{"compound": "CrFeO3", "space_group": "R32", "method": "rigid-ion Morse (force field)", "remark": "without LO-TO splitting", "top zone-centre optical mode [cm⁻¹]": 851}